quartz (O2Si) in P3221, No. 154, pair made of the F interstitial and As replacing Si, charge -1, spin 1/2, about C1 symmetry, nucleus: O with 2 Si at 1.61 to 1.63 Å, 4.24 Å from the atom with the most spin | r²SCAN on HSE06 geometries (remark: this charge is never the stable one; in a test radical the isotropic part was over 25% off the all-electron value) | ¹⁷O A_iso: -5.20 MHz | uniaxial hyperfine constant b of the oxygen-17 nucleus (A∥ = a + 2b): -2.27 MHz
monoclinic HfO2 in P21/c, interstitial Ta, charge 0, spin 1/2, about C1 symmetry, nucleus: O with 4 Hf at 2.11 to 2.26 Å, 3.29 Å from the atom with the most spin | hybrid DFT (HSE06) | ¹⁷O A_iso: -17.0 MHz | uniaxial hyperfine constant b of the oxygen-17 nucleus (A∥ = a + 2b): -3.55 MHz | CQ(¹⁷O): -1.03 MHz | η: 0.14 | spin-up minus spin-down electron count in the atom's Voronoi cell: 0.051 electrons | s-projected spin magnetization within the atom's PAW sphere: 0.002 electrons